Calculated properties

We ran r²SCAN on Ca$_{2}$Pd$_{2}$Zn intermetallic in Immm and found that its bulk resistivity at room temperature is 9.1 μΩ cm.

When Y$_{2}$SiBr in P6$_{3}$/mmc is calculated with PBEsol, the bulk resistivity at room temperature is 36.2 μΩ cm.

When Li$_{2}$Ag$_{5}$In intermetallic in P4/mmm is calculated with PBEsol, the bulk resistivity at room temperature is 5.1 μΩ cm.

We ran r²SCAN on CsCaAuHg$_{3}$ intermetallic in P3m1 and found that its bulk resistivity at room temperature is 49.9 μΩ cm.